[PET-MAD-S 1.6 (machine-learned potential)] orthorhombic B₃NP₂ (Imm2): G_H = 184.7 GPa, VRH Young's modulus = 424.8 GPa, polycrystalline Poisson's ratio ν (Hill average) = 0.150, Vickers hardness predicted by an empirical model = 27.88 GPa, v_L (polycrystal) = 12.01 km/s, polycrystalline transverse sound velocity = 7.703 km/s
[PET-OMat-S (machine-learned potential)] monoclinic Sr₃Ca₅N₄Se (Cm): G_H = 17.52 GPa, VRH Young's modulus = 46.32 GPa, maximum zone-centre phonon frequency ω_max of the modelled cell = 456.9 cm-1, polycrystalline Poisson's ratio ν (Hill average) = 0.322, v_L (polycrystal) = 4.634 km/s, polycrystalline transverse sound velocity = 2.376 km/s
[PET-OMat-S (machine-learned potential)] monoclinic TiTaSi₂ (P2/m): G_H = 22.16 GPa, VRH Young's modulus = 63.16 GPa, polycrystalline Poisson's ratio ν (Hill average) = 0.425, v_L (polycrystal) = 4.732 km/s, polycrystalline transverse sound velocity = 1.711 km/s, Debye temperature (elastic) = 231.4 K
[MACE-MPA-0 (machine-learned potential)] MnWPt10 (C2/m) (remark: not the ground state): G_H = 82.90 GPa, VRH Young's modulus = 224.2 GPa, maximum zone-centre phonon frequency ω_max of the modelled cell = 197.7 cm-1, ΔH_mix relative to WPt₅ (Cmmm) and MnPt₅ (Cmmm) = -11.46 meV per atom, polycrystalline Poisson's ratio ν (Hill average) = 0.352, v_L (polycrystal) = 4.310 km/s
[SevenNet-l3i5 (machine-learned potential)] hexagonal NaLa₂C₃O₉F (P6̄m2): G_H = 32.29 GPa, VRH Young's modulus = 86.09 GPa, second-order elastic constant C11 = 153.1 GPa, second-order elastic constant C12 = 79.33 GPa, second-order elastic constant C13 = 43.71 GPa, second-order elastic constant C33 = 140.7 GPa
[MACE-MPA-0 (machine-learned potential)] trigonal In₄Al₂N₃Sb₃ (P3m1): G_H = 11.92 GPa, VRH Young's modulus = 33.31 GPa, second-order elastic constant C11 = 65.30 GPa, second-order elastic constant C12 = 36.34 GPa, second-order elastic constant C13 = 52.90 GPa, second-order elastic constant C33 = 95.58 GPa
[Stillinger-Weber (force field)] orthorhombic Cd₂HgZnSe₄ (Amm2): G_H = 27.92 GPa, VRH Young's modulus = 72.01 GPa, polycrystalline Poisson's ratio ν (Hill average) = 0.290, v_L (polycrystal) = 3.862 km/s, polycrystalline transverse sound velocity = 2.102 km/s, Debye temperature (elastic) = 234.1 K
[Stillinger-Weber (force field)] rhombohedral HgZnSeTe (R3m): G_H = 19.12 GPa, VRH Young's modulus = 51.46 GPa, second-order elastic constant C11 = 77.22 GPa, second-order elastic constant C12 = 41.54 GPa, second-order elastic constant C13 = 42.49 GPa, second-order elastic constant C33 = 94.38 GPa
[PET-OMAD-S (machine-learned potential)] NaSrP (P-62m): G_H = 28.36 GPa, VRH Young's modulus = 68.16 GPa, second-order elastic constant C11 = 69.75 GPa, second-order elastic constant C12 = 19.22 GPa, second-order elastic constant C13 = 20.79 GPa, second-order elastic constant C33 = 83.29 GPa
[PET-MAD-S 1.6 (machine-learned potential)] tetragonal Zr₂Cu₂GeSiAs₂ (P4̄m2): G_H = 65.98 GPa, VRH Young's modulus = 164.4 GPa, second-order elastic constant C11 = 202.2 GPa, second-order elastic constant C12 = 72.64 GPa, second-order elastic constant C13 = 64.86 GPa, second-order elastic constant C33 = 167.1 GPa
[PET-OMAD-S (machine-learned potential)] rhombohedral TlPbTeBr (R3m): G_H = 9.50 GPa, VRH Young's modulus = 25.41 GPa, second-order elastic constant C11 = 35.49 GPa, second-order elastic constant C12 = 19.73 GPa, second-order elastic constant C13 = 21.27 GPa, second-order elastic constant C33 = 40.39 GPa
[MACE-MPA-0 (machine-learned potential)] cubic CdEr₃N (Pm3̄m): G_H = 55.77 GPa, VRH Young's modulus = 138.4 GPa, second-order elastic constant C11 = 151.2 GPa, second-order elastic constant C12 = 58.10 GPa, second-order elastic constant C44 = 62.94 GPa, polycrystalline Poisson's ratio ν (Hill average) = 0.241
[PET-OMat-S+D3(BJ) (machine-learned potential)] cubic LiAlC (F4̄3m): G_H = 135.0 GPa, VRH Young's modulus = 306.8 GPa, second-order elastic constant C11 = 364.2 GPa, second-order elastic constant C12 = 28.76 GPa, second-order elastic constant C44 = 116.7 GPa, polycrystalline Poisson's ratio ν (Hill average) = 0.136
[PET-OMat-S (machine-learned potential)] Zn6SeTe5 (P-4m2): G_H = 21.47 GPa, VRH Young's modulus = 55.46 GPa, second-order elastic constant C11 = 79.77 GPa, second-order elastic constant C12 = 20.07 GPa, second-order elastic constant C13 = 34.50 GPa, second-order elastic constant C33 = 61.40 GPa
[MACE-MPA-0 (machine-learned potential)] Sc3SiC (Pm-3m): G_H = 81.21 GPa, VRH Young's modulus = 194.6 GPa, second-order elastic constant C11 = 222.8 GPa, second-order elastic constant C12 = 49.63 GPa, second-order elastic constant C44 = 77.80 GPa, polycrystalline Poisson's ratio ν (Hill average) = 0.198
[PET-OMat-S (machine-learned potential)] Cu4SiGeSe6 (Cm): G_H = 25.42 GPa, VRH Young's modulus = 67.05 GPa, maximum zone-centre phonon frequency ω_max of the modelled cell = 390.9 cm-1, ΔH_mix relative to Cu₂GeSe₃ (Imm2) and Cu₂SiSe₃ (Imm2) = -2.518 meV per atom, polycrystalline Poisson's ratio ν (Hill average) = 0.319, v_L (polycrystal) = 4.264 km/s
[PET-OMAD-S (machine-learned potential)] tetragonal Al₂SnTe (I4̄2d): G_H = 21.14 GPa, VRH Young's modulus = 54.60 GPa, second-order elastic constant C11 = 62.57 GPa, second-order elastic constant C12 = 35.80 GPa, second-order elastic constant C13 = 33.56 GPa, second-order elastic constant C33 = 61.82 GPa
[MACE-MPA-0 (machine-learned potential)] orthorhombic Ta₂NbCo₆Ga₃ (Immm): G_H = 57.20 GPa, VRH Young's modulus = 158.2 GPa, maximum zone-centre phonon frequency ω_max of the modelled cell = 239.9 cm-1, ΔH_mix relative to TaCo₂Ga (Fm3̄m) and NbCo₂Ga (Fm3̄m) = -1.796 meV per atom, polycrystalline Poisson's ratio ν (Hill average) = 0.383, v_L (polycrystal) = 5.280 km/s
[PET-MAD-S 1.6+D3(BJ) (machine-learned potential)] orthorhombic ZnPInS₄ (Imma): G_H = 31.60 GPa, VRH Young's modulus = 83.47 GPa, polycrystalline Poisson's ratio ν (Hill average) = 0.321, v_L (polycrystal) = 5.425 km/s, polycrystalline transverse sound velocity = 2.788 km/s, Debye temperature (elastic) = 343.6 K
[PET-OMAD-S (machine-learned potential)] Ga2AlPTe3 (Cm): G_H = 25.14 GPa, VRH Young's modulus = 62.95 GPa, polycrystalline Poisson's ratio ν (Hill average) = 0.252, v_L (polycrystal) = 3.862 km/s, polycrystalline transverse sound velocity = 2.224 km/s, Debye temperature (elastic) = 244.8 K
[r2SCAN meta-GGA] tetragonal MgCd₃Te₄ (I4̄2m): G_H = 13.93 GPa, VRH Young's modulus = 37.44 GPa, second-order elastic constant C11 = 51.10 GPa, second-order elastic constant C12 = 34.37 GPa, second-order elastic constant C13 = 34.30 GPa
[PET-MAD-S 1.6 (machine-learned potential)] orthorhombic InAl₃P₂Sb₂ (Cmm2): G_H = 31.13 GPa, VRH Young's modulus = 79.75 GPa, polycrystalline Poisson's ratio ν (Hill average) = 0.281, Vickers hardness predicted by an empirical model = 4.701 GPa, v_L (polycrystal) = 5.046 km/s, polycrystalline transverse sound velocity = 2.786 km/s
[MACE-MPA-0 (machine-learned potential)] tetragonal TaW₇ (P4/mmm): G_H = 141.8 GPa, VRH Young's modulus = 375.9 GPa, second-order elastic constant C11 = 540.3 GPa, second-order elastic constant C12 = 288.6 GPa, second-order elastic constant C13 = 246.8 GPa, second-order elastic constant C33 = 578.8 GPa
[MACE-MPA-0 (machine-learned potential)] tetragonal Fe₅SiAs (P4/mmm) (remark: doubtful: it relaxed to a cell whose proportions differ from the given one's by over 8%): G_H = 55.44 GPa, VRH Young's modulus = 147.4 GPa, second-order elastic constant C11 = 232.6 GPa, second-order elastic constant C12 = 72.02 GPa, second-order elastic constant C13 = 126.9 GPa, second-order elastic constant C33 = 180.2 GPa
[SevenNet-0 (machine-learned potential)] rhombohedral BaHfAs₂ (R3̄m): G_H = 23.21 GPa, VRH Young's modulus = 61.41 GPa, second-order elastic constant C11 = 82.23 GPa, second-order elastic constant C12 = 36.49 GPa, second-order elastic constant C13 = 48.05 GPa, second-order elastic constant C33 = 96.61 GPa
[PET-MAD-S 1.6+D3(BJ) (machine-learned potential)] trigonal LiRhS₂ (P3̄m1): G_H = 43.18 GPa, VRH Young's modulus = 110.1 GPa, second-order elastic constant C11 = 176.3 GPa, second-order elastic constant C12 = 67.74 GPa, second-order elastic constant C13 = 44.82 GPa, second-order elastic constant C33 = 101.4 GPa
[DFT (PBEsol)] Pb3CdTe3S (Pmmm): G_H = 24.02 GPa, VRH Young's modulus = 61.91 GPa, maximum zone-centre phonon frequency ω_max of the modelled cell = 181.9 cm-1, polycrystalline Poisson's ratio ν (Hill average) = 0.289, v_L (polycrystal) = 3.192 km/s, polycrystalline transverse sound velocity = 1.740 km/s
[PET-OMat-S (machine-learned potential)] Ir3Ni2 (C2/m): G_H = 133.6 GPa, VRH Young's modulus = 344.5 GPa, polycrystalline Poisson's ratio ν (Hill average) = 0.289, v_L (polycrystal) = 5.060 km/s, polycrystalline transverse sound velocity = 2.757 km/s, Debye temperature (elastic) = 388.3 K
[DFT (PBEsol)] cubic Rb₂HfBr₆ (Fm3̄m): G_H = 6.69 GPa, VRH Young's modulus = 17.02 GPa, second-order elastic constant C11 = 18.87 GPa, second-order elastic constant C12 = 9.31 GPa, second-order elastic constant C44 = 8.37 GPa
[rVV10] monoclinic In₃GaTe₁₀ (Cm): G_H = 9.98 GPa, VRH Young's modulus = 25.91 GPa, maximum zone-centre phonon frequency ω_max of the modelled cell = 212.7 cm-1, ΔH_mix relative to In₂Te₅ (Cc) and Ga₂Te₅ (Cc) = 2.618 meV per atom, polycrystalline Poisson's ratio ν (Hill average) = 0.299
[r2SCAN meta-GGA] MoSi2-type FeAl2 (I4/mmm): G_H = 132.7 GPa, VRH Young's modulus = 313.9 GPa, second-order elastic constant C11 = 306.2 GPa, second-order elastic constant C12 = 90.38 GPa, second-order elastic constant C13 = 114.1 GPa, second-order elastic constant C33 = 239.0 GPa
[rev-vdW-DF2] Te2As2S (R-3m): G_H = 24.46 GPa, VRH Young's modulus = 60.34 GPa, second-order elastic constant C11 = 103.9 GPa, second-order elastic constant C12 = 23.14 GPa, second-order elastic constant C13 = 20.43 GPa